First-principles data

Crystal	Space group	System	Theory	Remark	Result
m-hafnia	-	bismuth substituting for hafnium, charge 0, spin 1/2, about C1 symmetry, nucleus: O with 2 Hf at 2.03 to 2.11 Å and 1 Bi at 2.13 Å, 2.13 Å from the atom with the most spin	DFT-HSE06	this charge is never the stable one	site-projected net spin of p character (PAW sphere) 0.094 electrons
zirconium diboride	P6/mmm	diffusion of interstitial oxygen, fastest diffusion direction, in the (001) plane, p(H2O) = p(H2) = 1 bar, assuming a dilute solution and no compound formation	PBEsol + harmonic transition-state theory on rescaled r²SCAN geometries and vibrations	not checked against measurements	log10 permeability in atoms/(m·s) at 100 °C -45.3; log10 permeability in atoms/(m·s) at 400 °C -16.1; log10 permeability in atoms/(m·s) at 800 °C -2.3
gas-phase conversion of Ta(CH3)2Cl2I to Ta(CH3)Cl2I2 via protonolysis by HI with release of CH4	-	-	transition-state theory with Eckart tunneling on CCSD(T)//ωB97X-D3(BJ)	the same calculation in ωB97M-V missed its lab check on rates; its basis overbinds saddles with such heavy atoms, so the barrier is probably too low	log10 k_HPL at 100 °C (k in cm³/molecule/s) -19.0; log10 k_HPL at 200 °C (k in cm³/molecule/s) -18.0; log10 k_HPL at 300 °C (k in cm³/molecule/s) -17.3; log10 k_HPL at 400 °C (k in cm³/molecule/s) -16.8
Al0.67Sc0.33N:Mg,Hf (4.17 and 4.17 cat%, respectively), layered hexagonal structure with the layers fixed flat	-	zero stress, one Al28Sc16Hf2Mg2N48 special quasirandom structure (SQS)	r²SCAN+rVV10	not checked against measurements	energy relative to the wurtzite phase 45.8 meV per formula unit
2H-MoS2 (P63/mmc) with W on 4.17% of the Mo sites (7.7×10²⁰ cm⁻³)	-	bulk layered crystal, periodic array of neutral dopants, at the undoped r2SCAN+rVV10 lattice, no spin-orbit coupling	LAK on r²SCAN+rVV10 geometries	not checked against measurements	host-core-aligned shift of the valence band maximum (VBM) with doping 0.002 eV; unfolded spectral weight of the valence band maximum 100 %; W character at the top of the valence band 2.0 %; host-core-aligned shift of the conduction band minimum (CBM) with doping 0.003 eV; band-unfolding weight of the CBM state 97 %; CBM weight on W 0.6 %
the reaction Si2Cl6* → SiCl2SiCl3* + Cl* on Si-terminated Mo5Si3(110)	-	-	RPBE//rev-vdW-DF2	-	apparent activation barrier, referenced to the gas-phase reactant 1.04 eV
alpha-aluminum oxide	R-3c	lead substituting for aluminum, spin-1/2 center with charge 0 and roughly C3 symmetry	PBEsol on HSE06 geometries	-	integrated spin density summed over all Al sites 0.01 electrons; integrated spin density summed over all O sites 0.69 electrons; integrated spin density summed over all Pb sites 0.30 electrons
orthorhombic (Pca2_1) Hf0.5Zr0.5O2(001) ferroelectric capacitor with Ta-terminated TaN(111) electrodes at zero bias	-	8 cation planes thick, ordered alloy, rock-salt TaN strained to fit the film, abrupt single-domain model, polarization counted from cubic fluorite, with 1/2 O added for each outermost cation at its top interface, polarized away from the top interface, at the interface that the polarization points toward	r²SCAN+rVV10	not checked against measurements; an electrode reconstructed	interfacial O–Ta contact density (O in the film, Ta in the electrode) 10.1 per nm²; minimum d(O–Ta) across the interface (film O, electrode Ta) 2.00 Å; average contact length d_avg from oxygen in the film to tantalum in the electrode 2.14 Å; interfacial Zr–Ta contact density (Zr in the film, Ta in the electrode) 15.1 per nm²; minimum d(Zr–Ta) across the interface (film Zr, electrode Ta) 2.89 Å; average contact length d_avg from zirconium in the film to tantalum in the electrode 3.31 Å
glassy GeS2	-	one triplet O2 molecule, at one cell's bottleneck, in a ring of 9 Ge and 9 S atoms, centred 2.48 Å from the nearest atom of the undisturbed glass, closest contact O to S 3.00 Å, at the transition state	r²SCAN+rVV10	a learned potential made the glass; the search can miss sites where the gas takes an electron or reacts; the top is approximate, as no saddle converged	largest harmonic wavenumber of the guest species with the host immobilized 1600 cm⁻¹; ω_harm of the guest (2nd highest mode, fixed host) 150 cm⁻¹; rigid-host harmonic frequency ω of guest mode 3 (in descending order of frequency) 130 cm⁻¹; 4th highest harmonic normal-mode frequency of the gas species with the glass network fixed 110 cm⁻¹; 5th highest harmonic normal-mode frequency of the gas species with the glass network fixed 80 cm⁻¹
amorphous phase of In-Ga-Zn-O with 3:2:1 cation stoichiometry	-	19 non-hydroxyl O atoms (those within 4 Å of the defect) at an O vacancy holding two H (charge +2; as one H on metal and a hydroxyl; the missing O was bonded to 2 In and 2 Ga; nearest metals Ga at 1.7 Å, In at 2.3 Å, In at 2.4 Å, Ga at 2.6 Å and In at 3.5 Å)	DFT-r2SCAN	not checked against measurements; a learned potential made the glass; without the cell's charged background, about 0.2 eV higher per unit of positive charge	mean O 1s ΔBE (initial state, same atoms, defective minus defect-free) 0.25 eV
disilicon dinitride oxide	Cmc21	diffusion of interstitial molybdenum, path: the lowest for long-range travel along one line, charge +2	DFT-PBEsol	a rival form or path lies close; not checked against measurements	pressure derivative of the migration barrier, dE_m/dP -0.3 Å³
amorphous phase of In-Ga-Zn-O with 2:3:1 cation stoichiometry	-	O atom (neighbours Zn at 1.96 Å (which has 4 O), Zn at 2.02 Å (4 O), In at 2.15 Å (5 O), In at 2.20 Å (5 O)), pristine structure from quench run 1, 1 eV line broadening, absolute energy scale set by the measured peak of ZnO	LAK with a full core hole on r²SCAN geometries	such values missed their lab check; a learned potential made the glass	photon energy at which the O K-edge absorption cross section first reaches 0.25 Mb 531.74 eV; intensity-weighted mean energy of the O K-edge absorption (528–548 eV) 538.58 eV; O K-edge XAS peak position (1st of 3 peaks) 532.9 eV; E_peak (O K-edge XAS, 2nd of 3 peaks) 535.2 eV; energy position of peak 3 of 3 in the O K-edge absorption spectrum 545.9 eV